crystal	system	method	remark	V‡ per cation site [Å^3]	c/a ratio at the saddle point	calculated energy band gap (at the transition state) [eV]
gallium- and gadolinium-codoped wurtzite AlN, with 12.5% and 12.5% of cation sites occupied, respectively	0 GPa, one Al36Ga6Gd6N48 quasirandom supercell, spatially uniform +P to −P switching through P6_3/mmc	r²SCAN+rVV10	4f levels left out	21.74	1.290	2.64